DFT results

r2SCAN+rVV10//rev-vdW-DF2 predicts that the reaction CH3C(CH2)CHC(CH3)CH2O* + O* → CH3C(CH)CHC(CH3)CH2O* + OH* on Ru(10-11) (remark: not checked against measurements) has a reaction energy relative to isolated adsorbed species, without coadsorbate interactions of -0.01 eV.